r²SCAN predicts that tetragonal Ca2 Ge4 Ni1 Pt3 (P4̄m2, No. 115) has an average atomic basin volume of calcium from Bader analysis of 13.5 Å3, an average atomic basin volume of nickel from Bader analysis of 15.2 Å3, an average atomic basin volume of platinum from Bader analysis of 24.6 Å3 and an average atomic basin volume of germanium from Bader analysis of 16.6 Å3. r²SCAN+rVV10 predicts that orthorhombic Cl3 F1 Hg1 Tl2 (Immm, No. 71) has an average atomic basin volume of thallium from Bader analysis of 31.9 Å3, an average atomic basin volume of mercury from Bader analysis of 17.9 Å3, an average atomic basin volume of chlorine from Bader analysis of 30.0 Å3 and an average atomic basin volume of fluorine from Bader analysis of 15.5 Å3. r²SCAN predicts that tetragonal Au2 Sb1 Zn2 (I4/mmm, No. 139) has an average atomic basin volume of gold from Bader analysis of 22.1 Å3, an average atomic basin volume of zinc from Bader analysis of 13.2 Å3 and an average atomic basin volume of antimony from Bader analysis of 23.4 Å3. r²SCAN gives orthorhombic S2 Zn1 Zr6 (Pnnm, No. 58) an average atomic basin volume of zirconium from Bader analysis of 18.5 Å3, an average atomic basin volume of zinc from Bader analysis of 22.2 Å3 and an average atomic basin volume of sulfur from Bader analysis of 21.1 Å3. r²SCAN predicts that monoclinic Au1 Pd1 Y2 (P2₁/m, No. 11) has an average atomic basin volume of yttrium from Bader analysis of 16.2 Å3, an average atomic basin volume of palladium from Bader analysis of 28.8 Å3 and an average atomic basin volume of gold from Bader analysis of 31.2 Å3. r²SCAN+rVV10 predicts that AgHI (C2/m) has an average atomic basin volume of silver from Bader analysis of 21.5 Å3, an average atomic basin volume of hydrogen from Bader analysis of 9.5 Å3 and an average atomic basin volume of iodine from Bader analysis of 43.0 Å3. r²SCAN gives hexagonal B3 Co7 (P6₃mc, No. 186) an average atomic basin volume of cobalt from Bader analysis of 9.7 Å3 and an average atomic basin volume of boron from Bader analysis of 7.3 Å3. r²SCAN+rVV10 predicts that rhombohedral Ce1 Na1 Te2 (R3̄m, No. 166) has an average atomic basin volume of sodium from Bader analysis of 10.3 Å3, an average atomic basin volume of cerium from Bader analysis of 22.8 Å3 and an average atomic basin volume of tellurium from Bader analysis of 50.5 Å3. r²SCAN gives AgGeO(AsO4) (C2/c) an average atomic basin volume of silver from Bader analysis of 16.8 Å3, an average atomic basin volume of germanium from Bader analysis of 6.2 Å3, an average atomic basin volume of arsenic from Bader analysis of 7.4 Å3 and an average atomic basin volume of oxygen from Bader analysis of 12.4 Å3. r²SCAN predicts that HfTiRuIr (F-43m) has an average atomic basin volume of hafnium from Bader analysis of 12.1 Å3, an average atomic basin volume of titanium from Bader analysis of 9.5 Å3, an average atomic basin volume of ruthenium from Bader analysis of 19.3 Å3 and an average atomic basin volume of iridium from Bader analysis of 22.8 Å3. r²SCAN gives monoclinic Fe2 Pd8 Ta1 (C2/m, No. 12) an average atomic basin volume of tantalum from Bader analysis of 12.7 Å3, an average atomic basin volume of iron from Bader analysis of 10.9 Å3 and an average atomic basin volume of palladium from Bader analysis of 15.9 Å3. r²SCAN+U predicts that tetragonal F8 Na3 U1 (I4/mmm, No. 139) has an average atomic basin volume of sodium from Bader analysis of 8.0 Å3, an average atomic basin volume of uranium from Bader analysis of 14.3 Å3 and an average atomic basin volume of fluorine from Bader analysis of 14.7 Å3. r²SCAN gives orthorhombic Cr1 Se4 Sn1 Zn1 (Imma, No. 74) an average atomic basin volume of zinc from Bader analysis of 15.8 Å3, an average atomic basin volume of chromium from Bader analysis of 11.3 Å3, an average atomic basin volume of tin from Bader analysis of 18.2 Å3 and an average atomic basin volume of selenium from Bader analysis of 29.5 Å3. r²SCAN predicts that tetragonal Al2 Co2 Mn2 Ni1 Rh1 (P4̄m2, No. 115) has an average atomic basin volume of manganese from Bader analysis of 10.5 Å3, an average atomic basin volume of cobalt from Bader analysis of 14.5 Å3, an average atomic basin volume of nickel from Bader analysis of 15.6 Å3, an average atomic basin volume of rhodium from Bader analysis of 20.2 Å3 and an average atomic basin volume of aluminum from Bader analysis of 5.8 Å3. r²SCAN+U predicts that triclinic Br8 Ge2 Na1 Pu1 (P1̄, No. 2) has an average atomic basin volume of sodium from Bader analysis of 9.9 Å3, an average atomic basin volume of plutonium from Bader analysis of 21.8 Å3, an average atomic basin volume of germanium from Bader analysis of 19.9 Å3 and an average atomic basin volume of bromine from Bader analysis of 40.1 Å3. r²SCAN predicts that orthorhombic Ag1 Al1 La1 Zn2 (Imm2, No. 44) has an average atomic basin volume of lanthanum from Bader analysis of 23.5 Å3, an average atomic basin volume of silver from Bader analysis of 24.3 Å3, an average atomic basin volume of zinc from Bader analysis of 20.1 Å3 and an average atomic basin volume of aluminum from Bader analysis of 14.6 Å3. r²SCAN+U predicts that orthorhombic Ca1 O9 P2 W2 (Pnma, No. 62) has an average atomic basin volume of calcium from Bader analysis of 12.5 Å3, an average atomic basin volume of tungsten from Bader analysis of 14.8 Å3, an average atomic basin volume of phosphorus from Bader analysis of 2.8 Å3 and an average atomic basin volume of oxygen from Bader analysis of 14.6 Å3. r²SCAN+rVV10 predicts that monoclinic C₁₂H₂₂Br₂ (C2/c, No. 15) has an average atomic basin volume of carbon from Bader analysis of 8.6 Å3, an average atomic basin volume of hydrogen from Bader analysis of 6.1 Å3 and an average atomic basin volume of bromine from Bader analysis of 34.9 Å3. r²SCAN gives monoclinic Al2 Au12 Ca5 (C2/m, No. 12) an average atomic basin volume of calcium from Bader analysis of 13.5 Å3, an average atomic basin volume of gold from Bader analysis of 26.1 Å3 and an average atomic basin volume of aluminum from Bader analysis of 7.7 Å3. r²SCAN gives trigonal Ac1 Cr2 K1 O8 (P3̄m1, No. 164) an average atomic basin volume of potassium from Bader analysis of 20.7 Å3, an average atomic basin volume of chromium from Bader analysis of 7.3 Å3, an average atomic basin volume of actinium from Bader analysis of 23.8 Å3 and an average atomic basin volume of oxygen from Bader analysis of 19.4 Å3. r²SCAN predicts that triclinic As2 Cs2 Mo1 O9 (P1̄, No. 2) has an average atomic basin volume of cesium from Bader analysis of 36.4 Å3, an average atomic basin volume of molybdenum from Bader analysis of 8.9 Å3, an average atomic basin volume of arsenic from Bader analysis of 7.9 Å3 and an average atomic basin volume of oxygen from Bader analysis of 16.7 Å3. r²SCAN gives tetragonal Ni1 P2 Ru1 Sc1 (I4̄m2, No. 119) an average atomic basin volume of scandium from Bader analysis of 10.7 Å3, an average atomic basin volume of nickel from Bader analysis of 11.1 Å3, an average atomic basin volume of ruthenium from Bader analysis of 15.7 Å3 and an average atomic basin volume of phosphorus from Bader analysis of 15.5 Å3. r²SCAN+U predicts that rhombohedral B2 O6 U1 Yb1 (R3̄, No. 148) has an average atomic basin volume of ytterbium from Bader analysis of 13.4 Å3, an average atomic basin volume of uranium from Bader analysis of 18.2 Å3, an average atomic basin volume of boron from Bader analysis of 1.6 Å3 and an average atomic basin volume of oxygen from Bader analysis of 15.1 Å3. r²SCAN gives tetragonal Ca1 P2 Pd2 (P4/nmm, No. 129) an average atomic basin volume of calcium from Bader analysis of 13.2 Å3, an average atomic basin volume of palladium from Bader analysis of 18.3 Å3 and an average atomic basin volume of phosphorus from Bader analysis of 18.2 Å3. r²SCAN predicts that trigonal Ag1 Ce2 O2 S2 (P3̄m1, No. 164) has an average atomic basin volume of silver from Bader analysis of 29.9 Å3, an average atomic basin volume of cerium from Bader analysis of 17.5 Å3, an average atomic basin volume of oxygen from Bader analysis of 13.9 Å3 and an average atomic basin volume of sulfur from Bader analysis of 28.9 Å3. r²SCAN gives Pd3P (Pnma) an average atomic basin volume of palladium from Bader analysis of 15.6 Å3 and an average atomic basin volume of phosphorus from Bader analysis of 11.8 Å3. r²SCAN gives monoclinic Au1 Sc2 Zn2 (Cm, No. 8) an average atomic basin volume of scandium from Bader analysis of 11.8 Å3, an average atomic basin volume of gold from Bader analysis of 29.2 Å3 and an average atomic basin volume of zinc from Bader analysis of 19.5 Å3. r²SCAN predicts that trigonal Au1 Cu1 Ga2 Hf2 (P3m1, No. 156) has an average atomic basin volume of hafnium from Bader analysis of 14.6 Å3, an average atomic basin volume of copper from Bader analysis of 15.7 Å3, an average atomic basin volume of gold from Bader analysis of 23.9 Å3 and an average atomic basin volume of gallium from Bader analysis of 17.1 Å3. r²SCAN+rVV10 gives rhombohedral Ir1 La2 S1 (R3̄m, No. 166) an average atomic basin volume of lanthanum from Bader analysis of 21.8 Å3, an average atomic basin volume of iridium from Bader analysis of 31.4 Å3 and an average atomic basin volume of sulfur from Bader analysis of 29.4 Å3. r²SCAN gives trigonal As1 Hf1 Sb1 Zr1 (P3̄m1, No. 164) an average atomic basin volume of hafnium from Bader analysis of 15.0 Å3, an average atomic basin volume of zirconium from Bader analysis of 15.2 Å3, an average atomic basin volume of antimony from Bader analysis of 31.9 Å3 and an average atomic basin volume of arsenic from Bader analysis of 25.9 Å3. r²SCAN predicts that tetragonal Mn4 Nb3 V1 (P4/mmm, No. 123) has an average atomic basin volume of niobium from Bader analysis of 15.0 Å3, an average atomic basin volume of vanadium from Bader analysis of 12.1 Å3 and an average atomic basin volume of manganese from Bader analysis of 14.6 Å3. r²SCAN predicts that tetragonal Ga8 Pd4 Y1 (I4/mmm, No. 139) has an average atomic basin volume of yttrium from Bader analysis of 16.0 Å3, an average atomic basin volume of palladium from Bader analysis of 18.1 Å3 and an average atomic basin volume of gallium from Bader analysis of 15.4 Å3.